First-principles data

Rh3Mg2In [P4/mmm] was studied in DFT (r2SCAN), where its computed band-gap energy equals 0.00 eV.

Within DFT-PBEsol, NbMoWAl [P4/mmm] (1 + 1 superlattice) is found to have a computed band-gap energy of 0.00 eV.

B1 ZnSe was studied in hybrid DFT (HSE06), where its computed band-gap energy equals 0.00 eV. In experiments on ZnSe (F-43m), the band gap is 2.6 eV (0 K).

Mn3Co [Pmmn] was studied in HSE12, where its computed band-gap energy equals 0.00 eV.

ordered MgSn0.5Si0.5N2 [Pm, No. 6] (2:2 superlattice) was studied in hybrid DFT (HSE06), where its computed band-gap energy equals 2.36 eV.

Within HSE06+D3(BJ), Pt2TeSeS2 [P3m1] (2 + 2 superlattice) is found to have a computed band-gap energy of 0.00 eV.

TaN [P63/mmc, No. 194] was studied in HISS, where its computed band-gap energy equals 0.00 eV. Experimentally, TaN (ε, hexagonal B35) has a band gap of 0 eV (a metal, no gap).

Within DFT-PBEsol, CrTi2HfC2N2 [Cm, No. 8] (2:2 superlattice) is found to have a computed band-gap energy of 0.00 eV.

Within hybrid DFT (HSE06), KYbSe2 [P63/mmc, No. 194] (remark: 4f levels left out) is found to have a computed band-gap energy of 2.89 eV.

TaMoIrRh [Pmmm] was studied in hybrid DFT (HSE06), where its computed band-gap energy equals 0.00 eV.

Within hybrid DFT (HSE06), NaAgCdSeS [P3m1, No. 156] (1:1 superlattice) is found to have a computed band-gap energy of 0.54 eV.

BaC2 [C2/m, No. 12] was studied in DFT-PBEsol, where its computed band-gap energy equals 1.96 eV.